Computed values

We ran PET-OMat-S (machine-learned potential) on TiCoCuAl [F-43m] and found that its Voigt–Reuss–Hill shear modulus is 52.54 GPa, its Hill Young's modulus E_H is 141.6 GPa, its single-crystal elastic constant C11 is 188.4 GPa, its single-crystal elastic constant C12 is 138.4 GPa, its single-crystal elastic constant C44 is 85.99 GPa and its Poisson's ratio (Hill) is 0.348.

When Mg4Zn3O7 [R-3m] is calculated with DFT-LDA, the m_e* is 0.31 m_e.